Task: estimate the r2SCAN+rVV10 result for one H2 molecule interacting with a free-standing graphene sheet with a ring hexavacancy whose 6 edge atoms are each bonded to one H atom.
Answer: ZPE correction (permeation TS minus free-gas reference) 0.149 eV

Q: What does r2SCAN+rVV10 give for a single Ar atom on a pristine freestanding 1H-MoSe2 monolayer?
A: The ZPE correction (permeation TS minus free-gas reference) is 0.053 eV.

Q: What does r2SCAN+rVV10 give for a single neon atom on an unsupported h-BN monolayer missing one nitrogen atom (the relaxed defect's two sides differ, and one is called the upper)?
A: The ZPE correction (permeation TS minus free-gas reference) is 0.060 eV.

Q: What does r2SCAN+rVV10 give for a single Ne atom on a pristine freestanding 1H-MoS2 monolayer?
A: The ZPE correction (permeation TS minus free-gas reference) is 0.064 eV.

Q: What does r2SCAN+rVV10 give for a single HF molecule interacting with a perfect freestanding hexagonal SiO2 bilayer?
A: The ZPE correction (permeation TS minus free-gas reference) is 0.078 eV.

Q: What does r2SCAN+rVV10 give for one Ar atom on free-standing monolayer h-BN with a four-atom hole (one N and its three neighbours) whose 6 rim atoms are replaced by O?
A: The ZPE correction (permeation TS minus free-gas reference) is 0.030 eV.

Task: estimate the r2SCAN+rVV10 result for one H2 molecule on free-standing pristine monolayer InSe.
Answer: ZPE correction (permeation TS minus free-gas reference) 0.143 eV

Q: What does r2SCAN+rVV10 give for one He atom on free-standing monolayer 1H-MoS2 with one S vacancy in the upper face?
A: The ZPE correction (permeation TS minus free-gas reference) is 0.105 eV.